{"formula": "glassy Si42Te27Se31 (at.%)", "xc": "DFT-r2SCAN", "remark": "a learned potential made the glass", "static dielectric constant": 8.75}
{"formula": "amorphous Ti54La46 oxide", "xc": "DFT-r2SCAN", "remark": "a learned potential made the glass", "static dielectric constant": 24.7}
{"formula": "amorphous Al61Ta20La19 oxide", "xc": "DFT-r2SCAN", "remark": "a learned potential made the glass", "static dielectric constant": 13.1}
{"formula": "amorphous Ge78Ta22 oxide", "xc": "DFT-r2SCAN", "remark": "a learned potential made the glass", "static dielectric constant": 6.95}
{"formula": "glassy ZrO2–HfO2–La2O3 (55 mol% ZrO2, 39.2 mol% HfO2, 5.8 mol% La2O3)", "xc": "DFT-r2SCAN", "remark": "a learned potential made the glass", "static dielectric constant": 21.7}
{"formula": "glassy Ge22Si45Se33 (at.%)", "xc": "DFT-r2SCAN", "remark": "a learned potential made the glass", "static dielectric constant": 13.1}
{"formula": "glassy Al2O3–TiO2–HfO2–Ta2O5 (21.2 mol% Al2O3, 38.5 mol% TiO2, 33.3 mol% HfO2, 7.1 mol% Ta2O5)", "xc": "DFT-r2SCAN", "remark": "a learned potential made the glass", "static dielectric constant": 17.5}
{"formula": "glassy In2O3-ZnO (molar ratio 39.9:60.1)", "xc": "DFT-r2SCAN", "remark": "a learned potential made the glass", "static dielectric constant": 14.5}
{"formula": "glassy In2O3–SnO2–Ga2O3–ZnO (21.2 mol% In2O3, 37 mol% SnO2, 15.8 mol% Ga2O3, 26 mol% ZnO)", "xc": "DFT-r2SCAN", "remark": "a learned potential made the glass", "static dielectric constant": 15.3}
{"formula": "glassy B2O3–Y2O3–SiO2 (61.4 mol% B2O3, 14 mol% Y2O3, 24.6 mol% SiO2)", "xc": "DFT-r2SCAN", "remark": "a learned potential made the glass", "static dielectric constant": 6.20}
{"formula": "glassy Si48Te52 (at.%)", "xc": "DFT-r2SCAN", "remark": "a learned potential made the glass", "static dielectric constant": 11.2}
{"formula": "glassy ZnO–Al2O3–In2O3 (69.3 mol% ZnO, 15.7 mol% Al2O3, 15 mol% In2O3)", "xc": "DFT-r2SCAN", "remark": "a learned potential made the glass", "static dielectric constant": 13.2}
{"formula": "glassy In2O3-ZnO (molar ratio 90.5:9.5)", "xc": "DFT-r2SCAN", "remark": "a learned potential made the glass", "static dielectric constant": 15.8}
{"formula": "glassy Ta2O5–TiO2–HfO2 (43.9 mol% Ta2O5, 40.3 mol% TiO2, 15.8 mol% HfO2)", "xc": "DFT-r2SCAN", "remark": "a learned potential made the glass", "static dielectric constant": 19.5}
{"formula": "glassy Ga19Ge14Te67 (at.%)", "xc": "DFT-r2SCAN", "remark": "a learned potential made the glass", "static dielectric constant": 23.1}
{"formula": "amorphous Hf52Si27Sr11Zr10 oxide", "xc": "DFT-r2SCAN", "remark": "a learned potential made the glass", "static dielectric constant": 12.9}
{"formula": "glassy Si12Sb19Te28Se41 (at.%)", "xc": "DFT-r2SCAN", "remark": "a learned potential made the glass", "static dielectric constant": 19.4}
{"formula": "glassy Al2O3–SiO2–Y2O3 (41.8 mol% Al2O3, 50.7 mol% SiO2, 7.5 mol% Y2O3)", "xc": "DFT-r2SCAN", "remark": "a learned potential made the glass", "static dielectric constant": 7.39}
{"formula": "glassy Al2O3–La2O3 (70 mol% Al2O3, 30 mol% La2O3)", "xc": "DFT-r2SCAN", "remark": "a learned potential made the glass", "static dielectric constant": 14.2}
{"formula": "glassy HfO2–TiO2 (70 mol% HfO2, 30 mol% TiO2)", "xc": "DFT-r2SCAN", "remark": "a learned potential made the glass", "static dielectric constant": 20.5}
{"formula": "glassy ZrO2–TiO2–Al2O3–HfO2 (74.3 mol% ZrO2, 14.7 mol% TiO2, 4.7 mol% Al2O3, 6.3 mol% HfO2)", "xc": "DFT-r2SCAN", "remark": "a learned potential made the glass", "static dielectric constant": 24.0}
{"formula": "glassy Sc2O3–La2O3–ZrO2–Al2O3 (37 mol% Sc2O3, 26.1 mol% La2O3, 31.9 mol% ZrO2, 5 mol% Al2O3)", "xc": "DFT-r2SCAN", "remark": "a learned potential made the glass", "static dielectric constant": 21.6}
{"formula": "glassy ZrO2-doped HfO2 (14 mol% ZrO2)", "xc": "DFT-r2SCAN", "remark": "a learned potential made the glass", "static dielectric constant": 19.8}
{"formula": "glassy Ta2O5–HfO2 (51.5 mol% Ta2O5, 48.5 mol% HfO2)", "xc": "DFT-r2SCAN", "remark": "a learned potential made the glass", "static dielectric constant": 15.8}